Calculated properties

GLLB-SC gives MgCdTe₂ (112̄0) in P3m1 (9.2 Å film) a calculated bandgap energy of 3.5 eV.
PW91 predicts that AlNi in P4/mmm has a density of states N(E) averaged over approximately E_F ± 0.4 eV of 0.431 states/eV per atom, a polarization-averaged intraband plasma energy of 7.234 eV, an in-plane Drude plasma frequency of 7.287 eV, a Drude plasma energy ħω_p along the c axis of 7.126 eV, a ρ × λ (directional average) of 7.280 10⁻¹⁶ Ω m² and a ρ_0λ within the basal plane of 7.264 10⁻¹⁶ Ω m².
mBJ gives CdPbSSe in R3m a calculated largest spacing between adjacent energy levels near the Fermi level of 1.341 eV and a calculated energy of the lowest unoccupied state relative to the highest occupied state of 1.341 eV.
PET-OMat-S (machine-learned potential) gives WNb (1 0 0) in Cmmm (11.2 Å film) a surface formation energy of 3.1 J m⁻².